First-principles data

wurtzite ZnO, clean (101̄0) surface, ordered monolayer of the amine C4H11N (R-NH2 → RNH2*, R = butyl), Γ = 3.98 molecules nm⁻², 2/cell
functional: r2SCAN+rVV10 on rev-vdW-DF2 geometries
remark: this kind of calculation missed its lab check; such changes were mostly too negative
surface-dipole contribution to the work function change on coating (vacuum-level step, no band bending): -2.45 eV

the aqueous conversion of [Ce(H2PO4)3(H2O)6] (tricapped trigonal prismatic, doublet, ligand bound by 3 phosphoryl O, protonated at phosphoryl O ×6) to [Ce(H2PO4)3(H2O)4] (pentagonal bipyramidal, doublet, ligand bound by 3 phosphoryl O, protonated at phosphoryl O ×6), balanced by liquid water; ligand, in any protonation state: phosphate
functional: LC-ωPBE-D3(BJ)/SMD//B3LYP-D4 with no outer waters
remark: not checked against measurements
ΔG° at 25 °C: 5.4 kJ mol⁻¹